Computed values

## oxidation by aqueous ClO⁻ of the Si-Si bond at a (100)-like Si(OH)F-Si edge site of the H-terminated Si10 cage model of silicon, 3 further explicit waters, etchant at 1 mol/L, an alternative to the lowest path found, one-step oxidation
PBE0-D3(BJ)/SMD//B3LYP-D4 results
remark: this method missed its lab check; only the oxidant's O transfer was searched, and its Cl transfer may be much faster
Gibbs free energy barrier at 25 °C (largest rise from the reactants or any preceding minimum): 40.7 kJ/mol

## the aqueous cleavage of the Si-N bond of Si(NHSiH3)2(OH)-NHSiH3 (a cluster model of silicon nitride) by F⁻ with NH4⁺, 3 further explicit waters, etchant at 1 mol/L, its parts already together, associative path
PBE0-D3(BJ)/SMD//B3LYP-D4 results
remark: this method missed its lab check; ωB97M-V's Si-N barriers are far below those from measured etch rates
Gibbs free energy barrier at 25 °C (largest rise from the reactants or any preceding minimum): 49.0 kJ/mol
lg(k/s⁻¹) per bond from Eyring theory at 25 °C and c(preassociated etchant) = 1 mol/L: 4.2